DFT results

| Formula | Space group | Case | Theory | Remark | Result |
|---|---|---|---|---|---|
| MgAgPtZn | F-43m, No. 216 | - | PBEsol | - | density of electronic states g(E) within roughly 0.2 eV on either side of the Fermi level 0.311 states/eV per atom; ⟨v_F⟩ 10.64 10⁵ m/s; Hill-averaged shear modulus G_H 28.75 GPa; Young's modulus E in the Hill approximation 80.12 GPa; single-crystal elastic constant C11 132.1 GPa; single-crystal elastic constant C12 121.8 GPa |
| Ga2B2N2SbAs | Cm | - | MS0 | - | density of electronic states g(E) within roughly 0.2 eV on either side of the Fermi level 0.068 states/eV per atom |
| YCo2Ge2 | I4/mmm | +3% biaxial strain in the (001) plane | PBEsol | - | density of electronic states g(E) within roughly 0.2 eV on either side of the Fermi level 0.916 states/eV per atom; strain energy 16.94 meV per atom; direction-averaged in-plane stress σ_ip (positive for tension) 5.685 GPa |
| MgPd2Ga | P63/mmc, No. 194 | - | mBEEF | - | density of electronic states g(E) within roughly 0.2 eV on either side of the Fermi level 0.410 states/eV per atom |
| V2Al | I4/mmm | - | AM05 | - | density of electronic states g(E) within roughly 0.2 eV on either side of the Fermi level 0.932 states/eV per atom; ⟨v_F⟩ 2.753 10⁵ m/s |
| CaZn2Si | R-3m | - | r²SCAN+SOC | - | density of electronic states g(E) within roughly 0.2 eV on either side of the Fermi level 0.408 states/eV per atom; ⟨v_F⟩ 6.607 10⁵ m/s |
| PdNiSn4 | P4/mmm, No. 123 | P = 2 GPa | vdW-DF3-opt1 | - | density of electronic states g(E) within roughly 0.2 eV on either side of the Fermi level 0.436 states/eV per atom |
| HfTiMoPd | P4mm, No. 99 | - | LDA | - | density of electronic states g(E) within roughly 0.2 eV on either side of the Fermi level 0.630 states/eV per atom; ⟨v_F⟩ 3.676 10⁵ m/s |
| CaCu4Bi2 | R-3m | - | r²SCAN+SOC | - | density of electronic states g(E) within roughly 0.2 eV on either side of the Fermi level 0.311 states/eV per atom |
| Ga3NPSb | P3m1, No. 156 | P = 6 GPa | r²SCAN | doubtful | density of electronic states g(E) within roughly 0.2 eV on either side of the Fermi level 0.159 states/eV per atom |
| SrAg4Sb2 | R-3m | +1% uniaxial strain along [11-20] | PBEsol | - | density of electronic states g(E) within roughly 0.2 eV on either side of the Fermi level 0.170 states/eV per atom; strain energy 0.152 meV per atom; axial stress under uniaxial loading (tensile positive) 0.219 GPa |
| rock-salt HfC | Fm-3m | +2% biaxial strain in the (111) plane | HISS+SOC | - | density of electronic states g(E) within roughly 0.2 eV on either side of the Fermi level 0.092 states/eV per atom; strain energy 17.81 meV per atom; direction-averaged in-plane stress σ_ip (positive for tension) 11.23 GPa |
| SrPdAg4 | P-6m2, No. 187 | -1% biaxial strain parallel to (10-10) | HSE06 | - | density of electronic states g(E) within roughly 0.2 eV on either side of the Fermi level 0.271 states/eV per atom; strain energy 1.751 meV per atom; direction-averaged in-plane stress σ_ip (positive for tension) -1.355 GPa |
| AgGeSeS2 | C2/m | - | HSE06+D3(BJ) | - | density of electronic states g(E) within roughly 0.2 eV on either side of the Fermi level 0.407 states/eV per atom |
| ReFe4 | I4/mmm | - | SCAN | - | density of electronic states g(E) within roughly 0.2 eV on either side of the Fermi level 0.482 states/eV per atom; spin polarisation near the Fermi level 0.53 %; max. atomic spin moment m_s 2.655 μB |
| NbW2Au3 | P4/mmm | on the lattice of NbW2Ir3 | HSE06 | - | density of electronic states g(E) within roughly 0.2 eV on either side of the Fermi level 0.683 states/eV per atom |